Calculated properties

Task: estimate the r2SCAN+rVV10 result for a surface N atom (bonded to 3 H and Ga; donating an H bond to F, donating an H bond to N; 0.1 Å above the adsorbate-free surface's top heavy atom) beside reacted HF (split into F (with no bond to the surface) and H (on N)) on GaN(10-10) with 1 ML of NH2 on Ga and 1 ML of H on N (1 ML = one per top-layer atom of that element) (surface coverage 1.01 nm⁻²) (remark: other products may be lower).
Answer: shortest N-H bond distance 1.01 Å, longest N-H bond distance 1.09 Å, nitrogen–gallium bond length 1.97 Å, r(H···N) as hydrogen-bond donor 1.98 Å and r(H···F) as hydrogen-bond donor 1.44 Å